We ran DFT-r2SCAN on Ag6GaSb in P4/mmm and found that its Fermi-level DOS projected onto Ag 4d orbitals (per eV per Ag atom) is 0.054, its Fermi-level DOS projected onto Ga 4s orbitals (per eV per Ga atom) is 0.12, its Fermi-level DOS projected onto Ga 4p orbitals (per eV per Ga atom) is 0.52, its Fermi-level DOS projected onto Sb 5s orbitals (per eV per Sb atom) is 0.046 and its Fermi-level DOS projected onto Sb 5p orbitals (per eV per Sb atom) is 0.61.
We ran DFT-r2SCAN on cubic YAg4Au in F-43m, no. 216 and found that its Fermi-level DOS projected onto Y 4d orbitals (per eV per Y atom) is 1.22, its Fermi-level DOS projected onto Ag 4d orbitals (per eV per Ag atom) is 0.085 and its Fermi-level DOS projected onto Au 5d orbitals (per eV per Au atom) is 0.028.